Simulation summary

Compound; System; Method; Remark; Core-level F 1s binding energy (from the vacuum level of the adsorbate-free surface, calibrated to one measured line) [eV]
amorphous Al₂O₃ with 7.2 OH groups/nm²; "F atom (bonded to Si; F-Si 1.69 Å; one of 3 alike) of intact adsorbed SiF4, coverage 0.90 per nm²"; HSE06 ΔSCF on r2SCAN+rVV10 geometries; "its lab check passed, but had no case like this; one small patch, and a learned potential made the glass; the surface is metastable, as it has a lower form; a bond of the surface opens"; 691.07
hydroxylated monoclinic HfO₂ (1̄11) facet with 2.3 terminal OH and 2.3 μ-OH groups per nm²; F atom (bonded to Hf of the surface) of intact adsorbed ClF3, coverage 0.76 per nm²; PBEsol ΔSCF on r2SCAN+rVV10 geometries; "its lab check passed, but had no case like this; partly dissociated, with a bond stretched by over 18%; at best metastable, as a reacted form is lower; less sure, as electrons probably drifted into a level that the hole pulls down"; 689.50
α-cristobalite SiO2(101) with 4.9 single silanols per nm²; "F atom (bonded to Si; accepting an H bond from O; one of 2 alike) of intact adsorbed SiF2, coverage 0.61 per nm²"; PBEsol ΔSCF on r2SCAN+rVV10 geometries; "its lab check passed, but had no case like this; at best metastable, as a reacted form is lower"; 691.71